According to BEEF-vdW, Sn substituting for Al in Al2O3 in Pbcn (1 in 16) (remark: doubtful: the cell isn't fully relaxed) has a cell spin magnetic moment of 0.924 μB and a maximum local spin moment of 0.362 μB.

According to PBEsol, Rh_Cu in wurtz-stannite Cu2MgS4Si (1 out of 8) has a cell spin magnetic moment of 2 μB and a maximum local spin moment of 0.938 μB.

At the AK13 level, In_V in orthorhombic CaO5V2 in Pmmn (1 out of 8) (remark: not the ground state) shows a cell spin magnetic moment of 6 μB and a maximum local spin moment of 1.076 μB.

According to PBEsol, Mn_Zn (site 1 of 2) in monoclinic zinc diarsenide (1 out of 8) (remark: doubtful: the moment doesn't fit the electron count, so bands are partly filled on this k-mesh) has a cell spin magnetic moment of 4.778 μB and a maximum local spin moment of 3.814 μB.

At the r²SCAN+D3(BJ)-ATM level, O_F (site 1 of 6) in orthorhombic Ag2F7MgSc in Imm2 (1 out of 28) shows a cell spin magnetic moment of 1 μB and a maximum local spin moment of 0.459 μB.

According to r2SCAN, Pt_Ga in chalcopyrite copper thiogallate (1 out of 8) (remark: doubtful: the moment doesn't fit the electron count, so bands are partly filled on this k-mesh) has a cell spin magnetic moment of 1.593 μB and a maximum local spin moment of 0.487 μB.

At the PBEsol level, a neutral H interstitial in AcHgO6I in P312 (27-atom cell) shows a cell spin magnetic moment of 0.991 μB and a maximum local spin moment of 0.228 μB.

At the PBEsol+SOC level, Fe_Sc in orthorhombic YScO3 (yttrium orthoscandate) in Pnma (Fe doping level: 25%) (remark: doubtful: the run may have ended in a false, metastable or unconverged electronic or spin state) shows a cell spin magnetic moment of 1.001 μB, a maximum local spin moment of 0.994 μB and a highest atom-resolved orbital moment m_L in absolute value of 0.114 μB.

According to PBEsol, a neutral Al vacancy (site 2 of 2) in CaMg2Al2N4 in Cm (27-atom cell) has a cell spin magnetic moment of 2.993 μB and a maximum local spin moment of 0.495 μB.

According to r2SCAN, P_S in tetragonal ZnGa2S4 (zinc gallium sulfide) in P-42m (1 out of 16) has a cell spin magnetic moment of 1 μB and a maximum local spin moment of 0.462 μB.

According to PBEsol, Ca_Mg (site 1 of 2) in orthorhombic Mg3O4V in Cmmm (1 out of 12) has a cell spin magnetic moment of 0.000 μB and a maximum local spin moment of 2.151 μB.

According to AM05, Ge substituting for Nb in palmierite-type Ba3Nb2O8 in R-3m (1 in 4) has a cell spin magnetic moment of 1 μB and a maximum local spin moment of 0.307 μB.